Sc₅Rh₃ in P6₃/mcm, hexagonal; DFT-r2SCAN; wavelength at the reflectance minimum 510 nm; dip reflectivity R_dip 47 %
Sr₂CuPdO₄ in P4/mmm, tetragonal; DFT-r2SCAN; B/G ratio 1.75; speed of longitudinal sound waves 5.92 km/s; shear wave velocity 3.37 km/s; vm 3.74 km/s; Debye temp. 467 K; minimum lattice thermal conductivity κ_min 1.2 W/(m K)
ScTiGa in P4/nmm, tetragonal; DFT-r2SCAN; density of states at the Fermi level 0.60 per eV per atom
LaFeZn11 in C2/m; DFT-r2SCAN; ρλ product along the least favorable axis 36.1 ×10⁻¹⁶ Ω m²
Sr4Zr3TiO12 in P-1; DFT-r2SCAN; energy above the convex hull 14 meV per atom; cohesive energy (E_coh) 6.69 eV atom⁻¹; ρ_calc 5.35 g/cc
Ca₃Cu₂Zn₇ in R3̄m, rhombohedral; DFT-r2SCAN; reflectivity at 450 nm 68 %; reflectivity at 550 nm 78 %; reflectivity at 633 nm 83 %; reflectivity at 650 nm 82 %
Y₄Ni₂Ag₅ in P2/m, monoclinic; DFT-r2SCAN; volume-normalised absorption cross-section of a small spherical particle in water over 400–700 nm 23 μm²/μm³; volume-normalised absorption cross-section of a small spherical particle in water over 700–1350 nm 6.0 μm²/μm³
La₆CoPdPt₂ in R3, rhombohedral; DFT-r2SCAN; free-carrier plasma energy without interband screening 2.09 eV; minimum unscreened ħω_p over polarizations 1.90 eV; energy of the lowest plasmon mode 10.96 eV; LSPR quality factor −ε′/ε″ (λ = 633 nm) 0.20; solar absorptance of an opaque sample 43 %; luminous transmittance T_lum for a 10 nm thin film 29 %
InSbS₃ in Pnma, orthorhombic; r2SCAN+rVV10; splitting of the top two valence bands 0.00 eV
EuAl₄ in I4/mmm, tetragonal; DFT-r2SCAN; ε′(633 nm) 4.6; ε2 at 633 nm 30
Bi7Ti4TaO21 in C2; r2SCAN shifted to the HSE06 gap + SOC; RI (long-wavelength limit) 2.40; high-frequency dielectric constant 5.75; RI at 589 nm 2.49; long-wavelength refractive-index anisotropy 0.059; birefringence at 589 nm 0.070; Abbe no. 20
Sr₂Au₆AlSi in R3̄m, rhombohedral; DFT-r2SCAN; Sr 4d contribution to N(EF) in states per eV per Sr atom 0.42; Au 5d contribution to N(EF) in states per eV per Au atom 0.063; Al 3p contribution to N(EF) in states per eV per Al atom 0.32; Si 3p contribution to N(EF) in states per eV per Si atom 0.34
Cu₄SiP₈ in I4₁/a, tetragonal; DFT-HSE06; theoretical band gap 1.92 eV
RhSbSe in Pmn2₁, orthorhombic; DFT-r2SCAN; occupation n_4p per Se atom 4.4; occupied Se 4p band centre relative to EF -3.96 eV
Zr3Mo in P4/mmm; DFT-r2SCAN; volume-normalised absorption cross-section of a small spherical particle in water over 400–700 nm 14 μm²/μm³; volume-normalised absorption cross-section of a small spherical particle in water over 700–1350 nm 5.0 μm²/μm³
Sc2Zn3In in Fmmm; DFT-r2SCAN; average Bader volume per Sc atom 12.5 Å3; average Bader volume per Zn atom 19.9 Å3; average Bader volume per In atom 26.3 Å3